Simulation summary

We ran DFT-HSE06 on ZrO2 with the monoclinic P21/c structure, Yb acceptors on 18.8% of the cation sublattice, O-site vacancies (4.69%) providing charge compensation (stress-free, one quasi-random Zr26Yb6O61 cell) (remark: not checked against measurements; the monoclinic phase is strongly distorted; 4f levels left out) and found that its calculated Eg (counting any defect levels) is 5.29 eV. We ran r2SCAN+rVV10 on the reaction [CH3O]* + Ru(EtCp)(dmpd) → dmpd* + [CH3O]Ru(EtCp) (Ru(EtCp)(dmpd) = (2,4-dimethylpentadienyl)(ethylcyclopentadienyl)ruthenium) at a full inhibitor layer of trimethoxy(propyl)silane (bound by Si(nPr)(OMe)3 → SiC5H13O2* + CH3O*; 1.7 per nm²) on bare TiN(100) slab (1.78 nm² cell) (remark: not checked against measurements; from a constrained structure, not a true saddle; its electronic state is in doubt) and found that its transition-state energy relative to the adsorbed state is 5.08 eV. When the pre-reactive complex for gas-phase ligand exchange between MoO2F2 and Al(C2H5)3 to form MoO2(C2H5)F and Al(C2H5)2F (singlet) is calculated with ωB97X-D3(BJ), the entropy change from the isolated reactants at 298 K and 1 bar is -193.1 J/(mol K), the oxygen–aluminum interatomic distance for the additional bond joining the reactants is 1.95 angstrom, the Mayer bond order of the extra oxygen–aluminum bond connecting the two reactant fragments is 0.46 and the Hirshfeld group charge Q of the atoms originating from the first reactant is 0.08 e. When a single Ru-for-Co substitution 3.0 Å under the mixed Co–Si termination of CoSi(100) is calculated with r2SCAN+rVV10 on rescaled rev-vdW-DF2 geometries (remark: the same calculation in rev-vdW-DF2 missed its lab check on pure metals; the slab may have a lower magnetic state; the clean slab may be magnetic), the ΔE for host + Ru(s) → host with Ru replacing one Co + Co(s, ferromagnetic) is 0.06 eV. We ran LAK on r2SCAN geometries on a Zn atom (bonded to 5 O at 2.03 to 2.21 Å) in gallium zinc oxide (amorphous, 1 Ga per 1 Zn) (defect-free, quenched sample 2) (remark: such values missed their lab check; a learned potential made the glass) and found that its ⁶⁷Zn NQCC (C_Q) is 13.4 MHz. We ran PBEsol on HSE06 geometries on interstitial iron in β-N4Si3 (#176) (charge 0, spin 1, about S6 symmetry) and found that its net spin magnetization summed over all Fe sites is 2.15 electrons, its net spin magnetization summed over all N sites is -0.02 electrons and its net spin magnetization summed over all Si sites is -0.13 electrons. We ran LC-ωPBE-D3(BJ)/SMD//B3LYP-D4 on the aqueous reaction Si(NH2)F2-NHSiH3 + F⁻ (Si–N cleavage, SiN_x cluster model) (3 further explicit waters, etchant at 1 mol/L, associative path) (remark: this method missed its lab check) and found that its reactant-complex free energy at 25 °C, referenced to the free reactants is 31.8 kJ/mol, its ΔG of TS1 for Si-O bond formation at 25 °C with respect to the separate reactants is 59.4 kJ/mol, its relative free energy ΔG of the adduct IM1 at 25 °C (separated reactants taken as zero) is 30.7 kJ/mol, its ΔG(TS2, 2 H transfers) vs. separated reactants at 25 °C is 49.9 kJ/mol, its Gibbs free energy change from the separated reactants to the second intermediate, an adduct, at 25 °C is 23.3 kJ/mol and its Gibbs energy ΔG of transition state 3 (involving 2 hydrogen transfers) at 25 °C referenced to the reactants at infinite separation is 19.8 kJ/mol. We ran RPBE + defect scattering theory on a boron-for-silicon substitution in MoSi2 (#139) (remark: not checked against measurements; only the initial slope, as a whole at.% may add far less; may not be converged with the cell's size) and found that its direction-averaged residual resistivity per atomic percent in the dilute limit is 13.0 μΩ cm per at.%. When Ti-substituted ZnO in the zinc blende structure, 2.08% of cation sites, charge-balanced by empty cation sites (2.08% of cation sites) (stress-free, one quasi-random Zn46TiO48 cell) is calculated with r2SCAN+rVV10 (remark: the same calculation in HSE06 missed its lab check), the calculated Eg (counting any defect levels) is 1.06 eV. We ran RPBE//rev-vdW-DF2 on C2H5(ads) → CH3(ads) + CH2(ads) on RuAl(100) with Al termination (remark: not checked against measurements) and found that its reaction energy with each species adsorbed separately is 0.40 eV. When MoF6 adsorbed on methylated a-SiO2 (SiOCH model) with 2.8 Si-CH3 and 1.4 OH per nm² (1.45 nm² cell) is calculated with transition-state theory on rev-vdW-DF2//r2SCAN+rVV10 (remark: not checked against measurements; one patch of a glass that a learned potential made; the slab may have a lower form), the Arrhenius E_des for intact molecular desorption at 250 °C is 0.28 eV, the decadic logarithm of the molecular desorption rate constant in s⁻¹ at 150 °C is 12.1 and the decadic logarithm of the molecular desorption rate constant in s⁻¹ at 250 °C is 12.8. When an F atom (in F5Mo; bonded to Mo, and to Hf of the surface; one of 2 alike) of the adsorbed product of the step MoF6 → MoF5* + F* on clean (-111) face of HfO2 in the monoclinic phase (coverage 0.76 per nm²) is calculated with r2SCAN on r2SCAN+rVV10 geometries (remark: the product may have lower forms), the net Bader charge of the fluorine atom in the ground state is -0.72 e, the F Bader charge (core-hole state, incl. hole charge) is -0.01 e, the gain in QTAIM electron population of the adsorbate due to the core hole (exaggerates the charge transfer) is 0.32 and the difference between the highest and lowest initial-state F 1s shifts of like atoms is 0.24 eV.